Calculated properties

monoclinic HfO2, nearest-neighbor Lu_Hf–Va_O pair, charge 0, spin 1/2, on the O site with 3 Hf at a mean 2.08 Å, about C1 symmetry, nucleus: O with 3 Hf at 2.10 to 2.26 Å and 1 Lu at 2.27 Å, 4.48 Å from the atom with the most spin by r²SCAN on HSE06 geometries => eQV_zz/h at the ¹⁷O nucleus 1.48 MHz, atomic spin population (Voronoi partitioning) 0.050 electrons
zircon-type ZrSiO4, La_Zr defect, charge +1, spin 1, about C1 symmetry, nucleus: O with 1 Si at 1.66 Å and 2 Zr at 2.23 to 2.29 Å, 5.67 Å from the atom with the most spin by DD-PBE0 on HSE06 geometries (remark: the defect's images may have set the spin's place; the sign means little, as η is near 1) => eQV_zz/h at the ¹⁷O nucleus -4.55 MHz